Calculated properties

AM05 gives Pt substituting for Pd (10-fold site) in Pd2GeSi [P4mm] (1 in 16) (remark: doubtful: it includes the strain energy of another functional's geometry) a substitution energy of 0.0 eV. r2SCAN predicts that Pt substituting for Cu in CaScCuSe3 [Cmcm] (1 in 6) has a substitution energy of 1.1 eV. MS-B86bl predicts that a gold atom occupying a palladium lattice site (site 1 of 3) in Al1 Pd3 [P4/mbm, tetragonal] (site fraction 1/24) (remark: doubtful: it includes the strain energy of another functional's geometry) has a substitution energy of 0.0 eV. PBEsol predicts that a zirconium atom occupying an yttrium lattice site (5-fold site) in C5 Y4 [Pbam, orthorhombic] (site fraction 1/16) has a substitution energy of -0.6 eV. PBEsol gives an aluminum atom occupying a cadmium lattice site in Ca5 Cd1 Cu2 [Fmmm, orthorhombic] (site fraction 1/4) a substitution energy of 0.3 eV. r2SCAN gives a silver atom occupying a mercury lattice site in stannite Cu<sub>2</sub>HgSiTe<sub>4</sub> (site fraction 1/5) (remark: doubtful) a substitution energy of 0.1 eV. HSE06 gives an iodine atom occupying a tellurium lattice site (site 2 of 2) in Ge7 S3 Se2 Te2 [P1, triclinic] (site fraction 1/4) (remark: doubtful: it includes the strain energy of another functional's geometry) a substitution energy of 1.1 eV. SOGGA predicts that a zinc atom occupying a copper lattice site in Cu1 Ga1 Hg2 Te4 [I-4, tetragonal] (site fraction 1/5) (remark: doubtful) has a substitution energy of -0.1 eV. r2SCAN predicts that Mn substituting for Fe in AgFeS2O8 [C2/m] (1 in 4) (remark: not the ground state) has a substitution energy of -0.9 eV. PBEsol predicts that Mg substituting for Hg in Cu2HgSnTe4 [I-42m] (1 in 4) (remark: doubtful: it includes the strain energy of another functional's geometry) has a substitution energy of -1.2 eV. LDA predicts that a bismuth atom occupying a mercury lattice site in Hg2 Mg1 S1 Se2 [Cmc2<sub>1</sub>, orthorhombic] (site fraction 1/12) (remark: doubtful: it includes the strain energy of another functional's geometry) has a substitution energy of 1.1 eV. r2SCAN gives Mn substituting for Mg in MgZr6Al [P4/mmm] (1 in 4) a substitution energy of 0.0 eV. MS2 predicts that Na substituting for Sr in Sr2Pt3Sn [R-3m] (1 in 8) (remark: doubtful: it includes the strain energy of another functional's geometry) has a substitution energy of 0.8 eV. r2SCAN predicts that a nitrogen atom occupying an oxygen lattice site in Ba2 Ge2 O1 Y2 [I4/mmm, tetragonal] (site fraction 1/5) has a substitution energy of 3.1 eV. PET-OMat-S (machine-learned potential) gives a phosphorus atom occupying a selenium lattice site (site 1 of 2) in Se2 Te1 Zn3 [P3m1, trigonal] (site fraction 1/8) a substitution energy of 1.3 eV. r2SCAN+rVV10 gives a chromium atom occupying a tungsten lattice site (site 4 of 4) in ordered WS<sub>0.5</sub>Se<sub>1.5</sub> [P3m1, trigonal] (site fraction 1/12) a substitution energy of 0.6 eV.